[r2SCAN meta-GGA] CdZn3O4 in P3m1: phonon thermal conductivity κ_ph in the direction where it is highest, from the Boltzmann equation with r2SCAN at 300 K = 15.33 W/(m K)
[r²SCAN+rVV10] monoclinic GeSi2Se6 in C2/c: phonon thermal conductivity κ_ph in the direction where it is highest, from the Boltzmann equation with r2SCAN at 300 K = 2.13 W/(m K)
[r2SCAN meta-GGA] tetragonal Cs3Ta(O2)4 in I-42m: phonon thermal conductivity κ_ph in the direction where it is highest, from the Boltzmann equation with r2SCAN at 300 K = 0.73 W/(m K)
[r²SCAN+rVV10] rhombohedral Y4AuTe3 in R-3m, temperature: 300 (remark: without scattering by electrons; metallic, and in good metals electrons carry most of the heat; the lattice part leaves out scattering by electrons, so may be too high): phonon thermal conductivity κ_ph in the direction where it is highest, from the Boltzmann equation with r2SCAN at 300 K = 4.72 W/(m K), average lattice thermal conductivity κ_L at 300 K without isotope scattering (Boltzmann transport equation, r2SCAN) = 4.36 W/(m K), κ_L along a at 300 K (BTE, r2SCAN) = 4.15 W/(m K), κ_L along b at 300 K (r2SCAN, phonon BTE) = 4.15 W/(m K), r2SCAN BTE lattice thermal conductivity along c at 300 K = 4.72 W/(m K)
[r2SCAN meta-GGA] CuGaTeS in Cc: phonon thermal conductivity κ_ph in the direction where it is highest, from the Boltzmann equation with r2SCAN at 300 K = 8.98 W/(m K), r2SCAN isotope effect P = (κ_pure − κ_nat)/κ_nat on the lattice thermal conductivity at 300 K = 1.32 %
[r²SCAN+rVV10] triclinic Cu2ZnGeTe2S2 in P1, temperature: 300: phonon thermal conductivity κ_ph in the direction where it is highest, from the Boltzmann equation with r2SCAN at 300 K = 7.10 W/(m K), average lattice thermal conductivity κ_L at 300 K without isotope scattering (Boltzmann transport equation, r2SCAN) = 6.87 W/(m K), four-phonon contribution to the total scattering rate of heat-carrying phonons at 300 K (dispersion-corrected r2SCAN) = 12.2 %, MFP below which phonons contribute 50% of κ_lat at 300 K (r²SCAN, BTE) = 123.3 nm, κ_L along a at 300 K (BTE, r2SCAN) = 6.73 W/(m K), κ_L along b at 300 K (r2SCAN, phonon BTE) = 6.58 W/(m K)
[r2SCAN meta-GGA] CeZr7O16 in P-4m2: phonon thermal conductivity κ_ph in the direction where it is highest, from the Boltzmann equation with r2SCAN at 300 K = 2.88 W/(m K)
[r2SCAN meta-GGA] tetragonal TiSn2O4 in P42/mbc: phonon thermal conductivity κ_ph in the direction where it is highest, from the Boltzmann equation with r2SCAN at 300 K = 5.74 W/(m K)